DFT results

fluorite-type F2Hg (110) surface, half a layer of F2Hg termination above F2Hg, from the bulk band edges by r2SCAN meta-GGA -> ionization potential 7.80 eV